Computed values

compound; space group; method; remark; formation energy from the elements [eV per atom]
monoclinic Zr5S2; #15; BEEF-vdW; doubtful: it includes the strain energy of another functional's geometry; -0.90
orthorhombic BaSrAu4Al2Sn2; #74; SOGGA11; -; -0.68
Ti3AuAl2; Cmmm; hybrid DFT (HSE06); doubtful: it includes the strain energy of another functional's geometry; -0.45
Mg2Pd5PtB; I4mm; hybrid DFT (HSE06); doubtful: it includes the strain energy of another functional's geometry; -0.77